Crystal & Symmetry & System & Functional & Remark & Result \\
\hline
Ag$_{2}$HgSiTe$_{4}$ & I$\bar{4}$2m & - & DFT (PBEsol) & - & C$_{44}$ 21.25 GPa; Poisson's ratio from the Hill-averaged bulk and shear moduli 0.362; longitudinal sound velocity v$_{l}$ (polycrystalline) 3.239 km s⁻¹; isotropic aggregate V$_{S}$ 1.507 km s⁻¹; Debye temperature Θ$_{D}$ from the average sound velocity 161.6 K \\
CdHgMg5S7 & R3m & - & optB88-vdW & - & computed band-gap energy 1.27 eV \\
BaAu2Ga2 & I4/mmm & - & vdW-DF-C09 & - & mean atomic volume 22.9 A^3/atom \\
MgO & Fm-3m & +1% uniaxial strain along [001] & rigid-ion Morse (force field) & - & energy difference ΔE with respect to the unstrained lattice 0.681 meV per atom; stress along the uniaxial loading direction (positive for tension) 2.252 GPa \\
MgZrF6 & R-3 & - & revPBE0+SOC & - & computed lowest direct band-gap energy E$_{dir}$ 9.945 eV \\
In$_{3}$Ti$_{4}$ & P6/mmm & - & r2SCAN meta-GGA & - & mean atomic volume 19.0 A^3/atom \\
Heusler AlPd$_{2}$Zr & Fm$\bar{3}$m & - & HSE06 hybrid DFT & - & frequency of the lowest Γ-point optical mode (negative values denote imaginary frequencies) 49.21 cm⁻¹ \\
InCsSe$_{2}$ & C2/c & - & r²SCAN+D4 & - & heat of formation -1.10 eV/atom \\
InMgSrRb & F$\bar{4}$3m & on the lattice of BaSrMgIn & vdW-DF-cx & - & near-Fermi-level density of states (DOS, window half-width ≈ 0.2 eV) 0.898 states/eV per atom; mean Fermi speed 4.047 10⁵ m/s \\
Al$_{3}$Ga$_{5}$P$_{5}$As$_{3}$ & P3m1 & - & GAM & - & heat of formation -0.17 eV/atom \\
Be$_{2}$LiNaSb$_{2}$ & P$\bar{3}$m1 & - & DFT (PBEsol) & - & frequency of the lowest Γ-point optical mode (negative values denote imaginary frequencies) 50.42 cm⁻¹ \\
HgAg2SiS4 & I-42m & - & DFT-LDA & doubtful: it includes the strain energy of another functional's geometry & heat of formation -0.39 eV/atom \\
SnInPd & P4$_{2}$/mmc & - & PET-MAD-S 1.6 (machine-learned potential) & without LO-TO splitting & maximum zone-center phonon frequency (no LO-TO splitting) 172 cm⁻¹ \\
Ti$_{2}$SiGeO$_{8}$ & I$\bar{4}$m2 & on the lattice of Sn2SiGeO8 & r2SCAN meta-GGA & - & average nearest-neighbor distance 1.768 Å; average distance from the Ti site to the atoms in its nearest-neighbour shell 2.119 Å \\
GaGeAs & R$\bar{3}$m & - & r2SCAN meta-GGA & - & mean atomic volume 23.0 A^3/atom \\
ZnCaBr$_{2}$ & R$\bar{3}$m & on the lattice of CaHgBr2 & r2SCAN meta-GGA & without LO-TO splitting & maximum zone-center phonon frequency (no LO-TO splitting) 232 cm⁻¹ \\
CuKO & I4/mmm & +3% biaxial strain in the (001) plane & HSE06 hybrid DFT & - & computed band-gap energy 2.74 eV \\
TlRb$_{2}$CsCl$_{6}$ & R3 & - & r2SCAN meta-GGA & - & heat of formation -1.73 eV/atom \\
PbTl$_{2}$HgBr$_{4}$ & C2/m & - & HSE06 hybrid DFT & - & computed band-gap energy 2.71 eV \\
GaAl2Bi3 & Imm2 & - & r2SCAN meta-GGA & - & mean atomic volume 32.2 A^3/atom \\
NbZnPt2 & P4/mmm & - & DFT (PBEsol) & - & Debye temperature Θ$_{D}$ from the average sound velocity 265.9 K \\
CsSbTe$_{2}$ & R3m & - & DFT (PBEsol) & - & incompressibility 28 GPa \\
Sc3InN4 & Cmmm & - & HSE06 hybrid DFT & - & computed lowest direct band-gap energy E$_{dir}$ 1.867 eV \\
PtSr$_{2}$H$_{4}$ & I4/mmm & - & HSE06 hybrid DFT & - & mean atomic volume 14.8 A^3/atom \\
Pt$_{2}$Zr & I4/mmm & - & r2SCAN meta-GGA & - & mean atomic volume 17.5 A^3/atom \\
Al2 S1 Se1 Te1 & Cc, monoclinic & - & DFT (PBEsol) & - & electron effective mass 0.35 mₑ \\
MoV$_{2}$Nb$_{2}$Ta & Cmmm & - & HSE06 hybrid DFT & - & heat of formation 0.03 eV/atom \\
Nb2N & R-3m & - & PET-OMat-S (machine-learned potential) & - & frequency of the lowest Γ-point optical mode (negative values denote imaginary frequencies) 142.1 cm⁻¹ \\
CuS$_{2}$Cl & C222$_{1}$ & - & r²SCAN+D3(BJ) & - & crystal density 3.062 g cm⁻³; average nearest-neighbor distance 2.094 Å; unit-cell edge length a 7.957 Å; cell length b 11.00 Å; lattice parameter c 4.043 Å; average nearest-neighbor distance around Cu (CN = 4) 2.267 Å \\
CsPN$_{2}$ & Fd$\bar{3}$m & - & MACE-MPA-0 (machine-learned potential) & without LO-TO splitting & maximum zone-center phonon frequency (no LO-TO splitting) 1009 cm⁻¹ \\
Ga$_{2}$GeS & I$\bar{4}$2d & at 4 GPa & PET-OMat-S (machine-learned potential) & - & mean atomic volume 21.6 A^3/atom \\
ordered Sn$_{0.125}$Si$_{0.875}$ & P$\bar{4}$m2 & -1.2% biaxial strain in the (001) plane & PET-MAD-S 1.6 (machine-learned potential) & - & mean atomic volume 21.5 A^3/atom \\